PdF$_{4}$ (No. 43) by rev-vdW-DF2 (remark: not checked against measurements; counts from a falsely ferromagnetic state of an element) → formation enthalpy -1.2 eV atom⁻¹
single Au atom adsorbed on the Se side of free-standing 2H Janus WSSe monolayer by dielectric-dependent range-separated hybrid r²SCAN (remark: such values missed their lab check) → (+1/0) charge transition level above the VBM 0.35 eV, (+1/0) charge transition level below the CBM 2.41 eV, Fermi-level position of the +1/0 charge-state transition, with the vacuum level as zero -5.76 eV, (0/−1) charge transition level above the VBM 1.97 eV, (0/−1) charge transition level below the CBM 0.80 eV, Fermi-level position of the 0/-1 charge-state transition, with the vacuum level as zero -4.15 eV
P21/c monoclinic phase of Hf$_{0.5}$Zr$_{0.5}$O$_{2}$ with Ti dopants occupying 12.5% of cation sites, cell and ions relaxed to zero stress, single Hf$_{14}$Zr$_{14}$Ti$_{4}$O$_{64}$ SQS cell by PBEsol (remark: not checked against measurements) → pseudocubic lattice parameter, shortest axis 5.072 Å, b$_{pc}$ (a$_{pc}$ ≤ b$_{pc}$ ≤ c$_{pc}$) 5.159 Å, maximum pseudocubic lattice parameter 5.257 Å
perovskite SrTiO$_{3}$ with 1 Sr replaced by La and 1 O by N in a supercell of 8 formula units, most stable configuration found, fully relaxed, P1 symmetry, pseudocubic a ≤ b ≤ c by PBEsol on r²SCAN+rVV10 geometries (remark: not checked against measurements) → average a-axis dynamical effective charge of strontium 2.54 e, average Born dynamical charge of Sr along b 2.55 e, avg. Sr Born effective charge (BEC, cc component) 2.59 e, average a-axis dynamical effective charge of lanthanum 4.16 e, average Born dynamical charge of La along b 4.19 e, avg. La Born effective charge (BEC, cc component) 3.86 e
gas-phase negative ion formation via e⁻ + Mo(O)H$_{2}$ → Mo(O)H + H⁻ by CCSD(T)//ωB97X-D3(BJ) (remark: not checked against measurements; some of this molecule's thresholds have a large triples correction) → thermodynamic threshold energy at 0 K 2.25 eV
near-interface V_N in a pseudomorphic Al$_{0.25}$Ga$_{0.75}$N/GaN(0001) heterostructure, 3.5 Å into Al$_{0.25}$Ga$_{0.75}$N from interface 1, the Ga-polarity (0001) surface of GaN adjoining Al$_{0.25}$Ga$_{0.75}$N, 1 Al + 3 Ga first neighbours by HISS (remark: one site in one model; shallow levels aren't counted) → equilibrium charge state with E$_{F}$ = E$_{VBM}$ of GaN 3 e, q (E$_{F}$ at GaN CBM) -1 e
CH$_{3}$C(CH)OH(ads) → CH$_{2}$C(CH)OH(ads) + H(ads) on the Ru(10$\bar{1}$5) surface by RPBE//rev-vdW-DF2 → activation barrier relative to the adsorbed reactant 0.90 eV
interstitial O in amorphous InGaZnO4, at a site where it rests at charge 0 as a peroxide ion, with O bonded to Ga at 1.91 Å, In at 2.13 Å, and O bonded to In at 2.19 Å, In at 2.33 Å by HSE06 (relaxed in HSE06) (remark: a learned potential made the glass; not checked against measurements, and a related check on crystals missed; one site in one model; includes a lasting rearrangement of the glass) → (−1/−2) charge transition level below the CBM 1.35 eV, (0/−2) charge transition level above the VBM 1.60 eV, (−1/−2) charge transition level above the VBM 1.28 eV
bare Pt(111) versus amorphous SiO2 with 4.1 OH per nm², initial uptake of tricarbonyl(trimethylenemethane)ruthenium after the inhibitor butanethiol (100 Pa; a full layer wherever it stays), precursor at 10 Pa by transition-state theory on rev-vdW-DF2//r²SCAN+rVV10 (no better than guessing on published processes) (remark: this method missed its lab check on sticking probabilities; first steps on ideal surfaces, not a film's selectivity; one patch of a glass that a learned potential made; the limits are for a further step that takes 1 s or no time; the reference surface relaxed to a lower form; the slab has a lower form; this approach missed its lab check on selectivity; uptake on Pt(111) may be too low) → lower bound on log10 of the ratio of uptake rates, Pt(111) to SiO$_{2}$, at 250 °C -32.9, lower bound on log10 of the ratio of uptake rates, Pt(111) to SiO$_{2}$, at 350 °C -27.7, orders of magnitude by which uptake on Pt(111) is faster than on SiO$_{2}$ at 250 °C, upper limit -30.5, orders of magnitude by which uptake on Pt(111) is faster than on SiO$_{2}$ at 350 °C, upper limit -23.6
Si:Hf$_{0.5}$Zr$_{0.5}$O$_{2}$ in the non-polar Pbcn phase, 3.12% Si on cation sites, cell and ions relaxed to zero stress, single Zr$_{16}$Hf$_{15}$SiO$_{64}$ SQS cell by HSE06 on r²SCAN+rVV10 geometries (remark: not checked against measurements) → computed band-gap energy (counting any defect levels) 6.0 eV
wet-etch step in which HF in water breaks the Nb-O bond of the Nb2O5 cluster model NbO(OH)2-ONbO(OH)2, extra explicit H2O: 3, etchant: 1 mol/L, path: alternative to lowest found, mechanism: metal binds incoming group first by r²SCAN-D4/SMD//B3LYP-D4 (remark: this method missed its lab check; rough, as a constrained structure stands in for a saddle; the metal has fewer neighbors than in many solids, so may react far more easily than its film; the metal may hold too few waters; ωB97M-V's barriers on metals are below measured ones; forms with a further bridge, which can be much lower, were left out) → Gibbs free energy barrier at 25 °C (largest rise from the reactants or any preceding minimum) 73.5 kJ/mol
SrHfO$_{3}$ crystallized in a perovskite lattice, coherently strained (001) film, biaxial ε$_{∥}$ = -3%, I4/mcm symmetry by LDA (remark: not checked against measurements; its symmetry isn't settled) → strain energy referenced to the fully relaxed, stress-free cell 117.4 meV per formula unit, avg. in-plane stress (tensile +, compressive −) -7.9 GPa
clean (110) facet of W, reaction C5H7O2* + NH3 → Hacac + NH2* at a full inhibitor layer of acetylacetone (enol) (bound by Hacac → C5H7O2* + ½ H2; 2.7 per nm²), 1.48 nm² supercell, gas pressure 10 Pa by transition-state theory on r²SCAN+rVV10 (remark: this method missed its lab check on layers' densities and losses) → Arrhenius activation energy of the reaction from the adsorbed state at 250 °C 0.80 eV, log10 A (s⁻¹), reaction from the adsorbed state, 250 °C 12.8, log10 of the rate constant from the adsorbed state in s⁻¹ at 250 °C 5.1, log k$_{b}$ (base 10, backward reaction, s⁻¹) at 250 °C 10.5, Arrhenius desorption energy E$_{des}$ of the gaseous product, T = 250 °C 1.77 eV, log10 of the product desorption prefactor in s⁻¹ (250 °C) 20.1
C (No. 227), H in an interstitial position ($\mathrm{H_{i}}$), defect charge 0, local symmetry D3d by HSE06 at r²SCAN's lattice → average H–C bond length over 2 bonds to the defect H 1.131 Å
θ-Al$_{2}$Cu, substitutional Nb impurity at the Al site ($\mathrm{Nb_{Al}}$) by PBEsol (remark: not checked against measurements) → ΔE$_{f}$ at a hydrostatic volume change ΔV/V$_{0}$ = -1.5% 3 meV, ΔE$_{f}$ at a hydrostatic volume change ΔV/V$_{0}$ = +1.5% 0 meV, change in defect formation energy at -2% biaxial strain in the (001) plane -42 meV, change in defect formation energy at +2% biaxial strain in the (001) plane -17 meV, ΔE^f (σ ∥ [100], ε = -1%) -11 meV, ΔE^f (σ ∥ [100], ε = +1%) -1 meV
cleavage of the Si–O bond in Si(CH$_{3}$)(OH)$_{2}$-OH, a molecular model of low-k organosilicate glass, by aqueous HF, plus 3 explicit H2O, etchant conc. 1 M, proceeding associatively by ωB97M-V/SMD//B3LYP-D4 (remark: this method missed its lab check) → Gibbs free energy barrier at 25 °C (largest rise from the reactants or any preceding minimum) 73.7 kJ/mol, log10 of the reaction rate per bond in 1/s from the Eyring equation at 25 °C with 1 M etchant -0.1, base-10 logarithm of the second-order rate constant per bond in L/(mol·s) from the Eyring equation at 25 °C and infinite dilution -0.1